Simulation summary

GeSiCSn (11-20) in No. 160, 9.3 Å film
functional: GGA-PBE
work function: 4.47 eV

ordered In0.25Ga0.75As in No. 38, zinc-on-indium substitution, 1 in 4
functional: r²SCAN
lattice constant a: 4.041 Å
lattice constant b: 8.136 Å
lattice constant c: 11.55 Å
mean distance from the doped site to its 4 nearest neighbours: 2.425 Å
change in volume per atom: -1.783 %

Zn2PCl, sheet
functional: GGA-PBEsol
lattice constant a: 3.925 Å
mean distance to the nearest neighbour: 2.322 Å
height between the outermost atoms: 3.423 Å
mean distance from Cl to its 3 nearest neighbours: 2.526 Å

strontium boride (110) in No. 221, 5.9 Å film
functional: PET-OMat-S (machine-learned potential)
surface energy: 2.58 J/m2

Au in Fm-3m, (001) surface, 6.1 Å film
functional: optB88-vdW
density of states within about 0.2 eV of the Fermi level: 0.306 states/eV per atom

ordered Cd0.5Zn0.5O (100) in No. 31, 10.2 Å film
functional: PBEsol+D3(BJ)
surface energy: 1.38 J/m2

CsRb3Na2O6 in No. 25
functional: MACE-MPA-0 (machine-learned potential)
energy of formation: -1.09 eV/atom

LiMgN in Pnma, neutral Li-on-Mg antisite, 24-atom cell, from the pure elements
functional: GGA-PBEsol
defect formation energy: 1.85 eV